DFT results

We ran CHGNet 0.3.0 (machine-learned potential) on Ni3 Pt1 Si4 Ti4 [Pm, #6] (biaxially strained by -2.4% in the (001) plane) and found that its energy relative to the unstrained cell is 5.334 meV/atom and its mean in-plane stress, positive in tension is -2.700 GPa. When S1 Se1 Sn1 [R3m, #160] is calculated with optB88-vdW, the volume is 24 Å³/atom. We ran PBE on C1 Fe1 Mn2 Zn1 [P4/mmm, #123] and found that its density of states within about 0.2 eV of the Fermi level is 0.725 states/eV per atom, its spin polarisation near the Fermi level is -66.87 % and its largest spin moment on one atom is 2.396 μB. When Ni1 Pt1 S2 [R3m, #160] is calculated with PBE+D3(BJ), the energy of formation is -0.3 eV/atom. When a 2D slab of WS2 (tungsten disulfide) (under an in-plane biaxial strain of +4%) is calculated with GFN1-xTB (tight binding), the energy relative to the unstrained cell is 38.49 meV/atom and the mean in-plane stress, positive in tension is 4.812 N/m. We ran MACE-MPA-0 (machine-learned potential) on Bi1 O6 Ru2 Ti1 [R3, #146] and found that its lowest optical phonon at the zone centre (negative if imaginary) is 88.63 cm⁻¹. We ran r2SCAN+rVV10 on Mo3 S3 Te5 W1 [Cm, #8] ([010], [001] shear strain component = +2.4%) and found that its calculated band gap is 0.6 eV. When As2 Mg1 Sn1 [R3m, #160] (uniaxial strain ∥ [0001]: +3%) is calculated with PBEsol, the volume is 29 Å³/atom. When Rh3 Te8 [R-3, #148] (uniaxial strain ∥ [1-100]: -0.75%) is calculated with PW91, the density of states within about 0.4 eV of the Fermi level is 0.366 states/eV per atom, the energy relative to the unstrained cell is 0.410 meV/atom and the uniaxial stress, positive in tension is -0.734 GPa. When GeSi7 [R3] (-1% biaxial strain in the (0001) plane) is calculated with PBEsol, the volume is 18 Å³/atom. When HgCd5Se2Te4 [P3m1] is calculated with LDA, the volume is 32 Å³/atom. We ran HSE06@PBE on Al1 As4 In4 P1 [Cm, #8] (biaxially strained by -3% in the (010) plane) and found that its calculated smallest direct gap is 0.896 eV. We ran r2SCAN+D3(BJ)-ATM on Cd3 Mg1 O6 Zn2 [P31m, #157] (uniaxial strain ∥ [11-20]: +0.5%) and found that its calculated smallest direct gap is 0.766 eV. We ran LDA on ZnInAlO4 [Imma] (remark: doubtful: it includes the strain energy of another functional's geometry) and found that its energy of formation is -2.3 eV/atom. When Na6 O8 V1 W1 [P2, #3] is calculated with PET-OMat-S (machine-learned potential) (remark: without LO-TO splitting), the top optical phonon is 733 cm-1. When Cu3Sn [Pmmn] is calculated with PBE+D3(BJ), the density of states within about 0.2 eV of the Fermi level is 0.279 states/eV per atom.